First-principles data

compound; symmetry; theory; r.m.s. velocity on the Fermi surface [10⁵ m/s]; plasma frequency along the a axis [eV]; plasma frequency along the b axis [eV]; plasma frequency ωp along c [eV]
D022 Ga₃Ta; -; r2SCAN meta-GGA; 4.56; 2.36; 2.36; 2.41
L11 CuNi; -; r2SCAN meta-GGA; 4.94; 5.92; 5.92; 5.25
tetragonal AlHf₂; I4/mcm; r2SCAN meta-GGA; 3.40; 2.99; 2.99; 4.67
SrRhBi; Pnma; r2SCAN meta-GGA; 4.11; 2.70; 3.65; 3.05
orthorhombic Zn₂Ca₂Sr; Cmmm; r2SCAN meta-GGA; 5.27; 5.23; 2.88; 4.32
LiCo2S4; Fd-3m; r2SCAN meta-GGA; 1.71; 2.02; 2.02; 2.02
trigonal Ti₃TlS₆; P-3m1; r2SCAN meta-GGA; 3.61; 2.84; 2.84; 0.41
D022-Ga₃Ti; -; r2SCAN meta-GGA; 6.49; 4.98; 4.98; 4.49
hexagonal molybdenum phosphide; -; r2SCAN meta-GGA; 6.73; 5.21; 5.21; 6.06
Ca2Cu6P5; I4/mmm; r2SCAN meta-GGA; 5.53; 3.40; 3.40; 2.17
cubic Zr₄BN₃; Pm-3m; r2SCAN meta-GGA; 6.84; 5.34; 5.34; 5.34
rhombohedral Hf₂Te₃; R-3; r2SCAN meta-GGA; 4.42; 3.19; 3.19; 0.76
hexagonal Hf₅Si₃N; P6₃/mcm; r2SCAN meta-GGA; 4.08; 2.39; 2.39; 3.48
rhombohedral Hg₂Ni₃S₂; R-3m; r2SCAN meta-GGA; 4.35; 4.04; 4.04; 2.39
rhombohedral Sc₂S; R-3m; r2SCAN meta-GGA; 3.13; 2.94; 2.94; 2.85
tetragonal Cu₃GeSe₄; I-42m; r2SCAN meta-GGA; 3.66; 3.01; 3.01; 2.94